Computed values

gaseous Cr(CO)5(SMe2), name: pentacarbonyl(dimethyl sulfide)chromium by r2SCAN-D4//ωB97X-D3(BJ) (remark: not checked against measurements) => adiabatic electron affinity (the anion is in loosely held pieces) 1.19 eV, anion vertical detachment energy (the anion is in loosely held pieces) 2.73 eV
gaseous AuBr, name: gold monobromide by PBE0-D3(BJ)//ωB97X-D3(BJ) => adiabatic electron affinity 2.11 eV
gaseous Hf(O)H2, name: dihydridooxohafnium by B2GP-PLYP-D3(BJ)//ωB97X-D3(BJ) (remark: this method's mean absolute error is over its lab check's limit) => adiabatic electron affinity 1.41 eV
gaseous Co(NO)(PMe3), name: nitrosyl(trimethylphosphine)cobalt by ωB97M-V//ωB97X-D3(BJ) (remark: not checked against measurements; spin-contaminated; a structure keeps a stray imaginary mode) => adiabatic electron affinity 0.27 eV
gaseous Zr(OMe)2(OSiMe3), name: dimethoxo(trimethylsiloxo)zirconium by ωB97M-V//ωB97X-D3(BJ) (remark: not checked against measurements) => adiabatic electron affinity 0.38 eV
gaseous Hf(NMe2)3(SMe), name: tris(dimethylamido)(methanethiolato)hafnium by r2SCAN-D4//ωB97X-D3(BJ) (remark: not checked against measurements; the ion is at best metastable) => adiabatic electron affinity -0.25 eV, anion vertical detachment energy 0.47 eV
gaseous TaOI, name: iodooxotantalum by CCSD(T)//ωB97X-D3(BJ) (remark: not checked against measurements; a ground state's spin is unsure; lacks much of the ion's spin-orbit lowering) => adiabatic electron affinity 2.05 eV
gaseous BMe2(SiMe3), name: dimethyl(trimethylsilyl)borane by PBE0-D3(BJ)//ωB97X-D3(BJ) (remark: not checked against measurements; more diffuse functions might bind the anion more; the ion is at best metastable) => adiabatic electron affinity 0.01 eV, anion vertical detachment energy 0.33 eV
gaseous MoCl2(NCMe)2, name: bis(acetonitrile)dichloromolybdenum by r2SCAN-D4//ωB97X-D3(BJ) (remark: not checked against measurements; the ion may have a lower form) => adiabatic electron affinity (the anion is rearranged) 2.10 eV
gaseous Zr(OMe)4(NCMe), name: (acetonitrile)tetramethoxozirconium by PBE0-D3(BJ)//ωB97X-D3(BJ) (remark: not checked against measurements; the ion may have a lower form) => adiabatic electron affinity (the anion is rearranged) 0.32 eV
gaseous Ga(NH2)(NHtBu), name: amido(tert-butylamido)gallium by ωB97M-V//ωB97X-D3(BJ) (remark: not checked against measurements) => adiabatic electron affinity 1.58 eV
gaseous NbF4(NHMe2), name: (dimethylamine)tetrafluoroniobium by ωB97M-V//ωB97X-D3(BJ) (remark: not checked against measurements; a ground state's spin is unsure) => adiabatic electron affinity 0.59 eV
gaseous HfCl4(NCMe), name: (acetonitrile)tetrachlorohafnium by B2GP-PLYP-D3(BJ)//ωB97X-D3(BJ) (remark: not checked against measurements; the ion may have a lower form) => adiabatic electron affinity (the anion is rearranged) 1.22 eV
gaseous Si(tBu)Cl3, name: (tert-butyl)trichlorosilane by CCSD(T)//ωB97X-D3(BJ) => adiabatic electron affinity 0.15 eV
gaseous PdMe(PMe3), name: methyl(trimethylphosphine)palladium by ωB97M-V//ωB97X-D3(BJ) (remark: not checked against measurements) => adiabatic electron affinity 1.28 eV
gaseous Se(NHtBu), name: (tert-butylamido)selenium by ωB97M-V//ωB97X-D3(BJ) (remark: not checked against measurements) => adiabatic electron affinity 1.37 eV